DFT results

tetragonal CrNb$_{2}$Si$_{2}$ (space group P4/mbm); DFT-r2SCAN; interband ε2 (0.5 eV): 32; interband ε2 (0.75 eV): 24; interband ε2 (1 eV): 29; interband ε2 (1.25 eV): 31; interband ε2 (1.5 eV): 31; interband ε2 (2 eV): 23
orthorhombic CoNbZr (space group Fmmm); DFT-r2SCAN; interband ε2 (0.5 eV): 109; interband ε2 (0.75 eV): 72; interband ε2 (1 eV): 53; interband ε2 (1.25 eV): 46; interband ε2 (1.5 eV): 40; interband ε2 (2 eV): 28
orthorhombic Ga$_{3}$Cu$_{2}$La$_{2}$ (space group Cmcm); DFT-r2SCAN; interband ε2 (0.5 eV): 73; interband ε2 (0.75 eV): 47; interband ε2 (1 eV): 25; interband ε2 (1.25 eV): 23; interband ε2 (1.5 eV): 23; interband ε2 (2 eV): 18
tetragonal Pd$_{3}$Zr$_{2}$ (space group I4/mmm); DFT-r2SCAN; interband ε2 (0.5 eV): 45; interband ε2 (0.75 eV): 44; interband ε2 (1 eV): 30; interband ε2 (1.25 eV): 20; interband ε2 (1.5 eV): 12; interband ε2 (2 eV): 9.1
RhZnIn (space group P-62m); DFT-r2SCAN; interband ε2 (0.5 eV): 104; interband ε2 (0.75 eV): 37; interband ε2 (1 eV): 26; interband ε2 (1.25 eV): 22; interband ε2 (1.5 eV): 22; interband ε2 (2 eV): 19
tetragonal Al$_{7}$Ta$_{8}$ (space group P4$_{2}$/mnm); DFT-r2SCAN; interband ε2 (0.5 eV): 95; interband ε2 (0.75 eV): 59; interband ε2 (1 eV): 46; interband ε2 (1.25 eV): 40; interband ε2 (1.5 eV): 35; interband ε2 (2 eV): 25
Mg3In2Ga2 (space group P-1); DFT-r2SCAN; interband ε2 (0.5 eV): 113; interband ε2 (0.75 eV): 87; interband ε2 (1 eV): 69; interband ε2 (1.25 eV): 56; interband ε2 (1.5 eV): 48; interband ε2 (2 eV): 28
cubic Ni$_{3}$MgC (space group Pm$\bar{3}$m); DFT-r2SCAN; interband ε2 (0.5 eV): 64; interband ε2 (0.75 eV): 53; interband ε2 (1 eV): 30; interband ε2 (1.25 eV): 16; interband ε2 (1.5 eV): 12; interband ε2 (2 eV): 15
tetragonal RuMnZrHf (space group P4mm); DFT-r2SCAN; interband ε2 (3 eV): 16; interband ε2 (5 eV): 13
tetragonal ZnAg$_{2}$ (space group I4/mmm); DFT-r2SCAN; interband ε2 (3 eV): 5.3; interband ε2 (5 eV): 3.6
hexagonal Ga$_{6}$PdGe$_{2}$ (space group P$\bar{6}$2m); DFT-r2SCAN; interband ε2 (0.5 eV): 145; interband ε2 (0.75 eV): 89; interband ε2 (1 eV): 87; interband ε2 (1.25 eV): 88; interband ε2 (1.5 eV): 59; interband ε2 (2 eV): 35
ScV2 (space group I4/mmm); DFT-r2SCAN; interband ε2 (3 eV): 19; interband ε2 (5 eV): 7.9
orthorhombic Al$_{2}$Ba$_{3}$Si$_{3}$ (space group Cmcm); DFT-r2SCAN; interband ε2 (0.5 eV): 17; interband ε2 (0.75 eV): 9.8; interband ε2 (1 eV): 13; interband ε2 (1.25 eV): 16; interband ε2 (1.5 eV): 15; interband ε2 (2 eV): 18
orthorhombic Bi$_{4}$Ca$_{3}$ (space group Cmcm); r2SCAN+rVV10; interband ε2 (3 eV): 12; interband ε2 (5 eV): 6.9
Ni3CuAl2 (space group Cmmm); DFT-r2SCAN; interband ε2 (3 eV): 10; interband ε2 (5 eV): 11
rhombohedral In$_{3}$Ni$_{8}$Y (space group R3m); DFT-r2SCAN; interband ε2 (3 eV): 10; interband ε2 (5 eV): 7.8
tetragonal Pd$_{3}$Sb (space group I4/mmm); DFT-r2SCAN; interband ε2 (0.5 eV): 46; interband ε2 (0.75 eV): 60; interband ε2 (1 eV): 69; interband ε2 (1.25 eV): 57; interband ε2 (1.5 eV): 40; interband ε2 (2 eV): 25
triclinic In$_{2}$Zn$_{2}$Ag$_{5}$ (space group P$\bar{1}$); DFT-r2SCAN; interband ε2 (0.5 eV): 129; interband ε2 (0.75 eV): 82; interband ε2 (1 eV): 51; interband ε2 (1.25 eV): 37; interband ε2 (1.5 eV): 28; interband ε2 (2 eV): 16
tetragonal Sn$_{2}$Sc$_{2}$Ca$_{2}$O (space group I4/mmm); DFT-r2SCAN; interband ε2 (0.5 eV): 13; interband ε2 (0.75 eV): 16; interband ε2 (1 eV): 13; interband ε2 (1.25 eV): 12; interband ε2 (1.5 eV): 13; interband ε2 (2 eV): 13
tetragonal Ni$_{7}$Mn$_{3}$Ge$_{2}$ (space group I4/mmm); DFT-r2SCAN; interband ε2 (0.5 eV): 76; interband ε2 (0.75 eV): 57; interband ε2 (1 eV): 36; interband ε2 (1.25 eV): 28; interband ε2 (1.5 eV): 24; interband ε2 (2 eV): 22
tetragonal Cu$_{4}$Nb$_{4}$TaSi$_{4}$ (space group I4/m); DFT-r2SCAN; interband ε2 (3 eV): 15; interband ε2 (5 eV): 12
tetragonal Zn$_{2}$Ag$_{6}$Ba (space group P4/mmm); DFT-r2SCAN; interband ε2 (3 eV): 2.3; interband ε2 (5 eV): 3.8
Ca3Pd6PtB2 (space group R-3m); DFT-r2SCAN; interband ε2 (0.5 eV): 52; interband ε2 (0.75 eV): 51; interband ε2 (1 eV): 47; interband ε2 (1.25 eV): 42; interband ε2 (1.5 eV): 25; interband ε2 (2 eV): 18
monoclinic Au$_{2}$PdSr$_{2}$Ba$_{2}$ (space group C2/m); DFT-r2SCAN; interband ε2 (3 eV): 5.0; interband ε2 (5 eV): 4.0